## K + Ta system (two neutral atoms in free space), lowest-lying state found, unrestricted orbitals
scalar-relativistic r2SCAN results
⟨S^2⟩ at 0.7 Å separation: 2.00
⟨S^2⟩ at 0.8 Å separation: 2.01
⟨S^2⟩ at 0.9 Å separation: 2.02
⟨S^2⟩ at 1 Å separation: 0.00
⟨S^2⟩ at 1.1 Å separation: 0.00
⟨S^2⟩ at 1.2 Å separation: 6.01